When CdBa2O2I2 (C2/m) is calculated with HSE06, the computed smallest direct band-gap energy Eg,dir is 4.59 eV, the computed SOC-corrected band gap is 4.33 eV and the computed direct band gap with SOC is 4.33 eV.
We ran HSE06 on RhPbCsF6 (Imma) and found that its computed smallest direct band-gap energy Eg,dir is 2.93 eV, its computed SOC-corrected band gap is 2.93 eV and its computed direct band gap with SOC is 2.93 eV.
We ran HSE06 on PaNa3I2Cl6 (C2/m) and found that its computed smallest direct band-gap energy Eg,dir is 2.19 eV, its computed SOC-corrected band gap is 1.75 eV and its computed direct band gap with SOC is 1.75 eV.
We ran r²SCAN+rVV10 on PuNa3Br7 (Cm) and found that its computed smallest direct band-gap energy Eg,dir is 0.67 eV and its computed SOC-corrected band gap is 0.74 eV.
We ran HSE06 on BaPtV2O8 (C2/m) and found that its computed smallest direct band-gap energy Eg,dir is 3.47 eV, its computed SOC-corrected band gap is 3.27 eV and its computed direct band gap with SOC is 3.42 eV.
When MnKRbCl4 (P21/m) is calculated with HSE06, the computed smallest direct band-gap energy Eg,dir is 5.31 eV.
When Mg2P2Se6 (R-3) is calculated with GW (G0W0@r²SCAN), the computed smallest direct band-gap energy Eg,dir is 3.61 eV, the renormalisation factor Z at the valence-band maximum is 0.78, the Z factor at the conduction band edge is 0.79, the computed SOC-corrected band gap is 3.60 eV and the computed direct band gap with SOC is 3.60 eV.
When CrFe2Se4 (Cm) is calculated with HSE06, the computed smallest direct band-gap energy Eg,dir is 0.90 eV.
When ordered Rb0.5Li0.5TbS2 (Cmcm) is calculated with r2SCAN (remark: 4f levels left out), the computed smallest direct band-gap energy Eg,dir is 2.31 eV.
We ran HSE06 on SrSeF (Immm) and found that its computed smallest direct band-gap energy Eg,dir is 2.11 eV, its computed SOC-corrected band gap is 0.50 eV and its computed direct band gap with SOC is 2.07 eV.
We ran HSE06 on C10H8N2O4 (P21) and found that its computed smallest direct band-gap energy Eg,dir is 3.68 eV and its computed SOC-corrected band gap is 3.66 eV.
When Ca4TcN5 (I4) is calculated with HSE06, the computed smallest direct band-gap energy Eg,dir is 2.07 eV and the computed SOC-corrected band gap is 1.91 eV.
When CaNF (C2/m) is calculated with HSE06, the computed smallest direct band-gap energy Eg,dir is 2.16 eV.
We ran HSE06 on LaSbO2Se (Cmcm) and found that its computed smallest direct band-gap energy Eg,dir is 3.35 eV, its computed SOC-corrected band gap is 3.06 eV and its computed direct band gap with SOC is 3.26 eV.
When Nd2CN2S2 (C2/m) is calculated with HSE06 (remark: 4f levels left out), the computed smallest direct band-gap energy Eg,dir is 3.79 eV.
When LaN (Pmmn) is calculated with HSE06, the computed smallest direct band-gap energy Eg,dir is 0.95 eV and the computed SOC-corrected band gap is 0.83 eV.